Simulation summary

When VCl₄ on the (101) face of low-cristobalite SiO₂ bearing 4.9 single silanol groups per nm² (coverage 0.61 per nm², intact) is calculated with r2SCAN+rVV10 (remark: this method missed its lab check), the adsorption energy (negative if bound) is -0.65 eV.
We ran rev-vdW-DF2 on the reaction SiOH* → OH* + Si* on Ru(10-15) (remark: this method missed its lab check) and found that its activation barrier from the adsorbed reactant is 0.96 eV.
We ran PBEsol (partly with r2SCAN force constants) + T-matrix and Boltzmann transport on a Co-for-C substitution in zinc-blende carborundum (charge +1, Co relaxed off the site, like an interstitial beside a vacancy, no free-carrier scattering, 1e20 defects/cm³) (remark: the same calculation in r2SCAN missed its lab check on dopants that give free carriers; the defect's scattering is probably a little low; may not be converged in the phonon mesh; from a small supercell, whose images affect the defect strongly; rough, as a distortion around the defect is nearly unstable) and found that its lattice thermal conductivity at 300 K (free paths limited by boundaries to 20 nm) is 26.1 W/(m K), its lattice thermal conductivity at 300 K (free paths limited by boundaries to 100 nm) is 50.7 W/(m K) and its lattice thermal conductivity at 300 K (free paths limited by boundaries to 1000 nm) is 77.3 W/(m K).
We ran r2SCAN+rVV10 on the etch reaction PdCl2(s) + TMEDA(g) → PdCl2(TMEDA)(g) (TMEDA = tetramethylethylenediamine) of bulk PdCl2 (Pnnm) and found that its overall reaction energy per atom removed is -0.47 eV.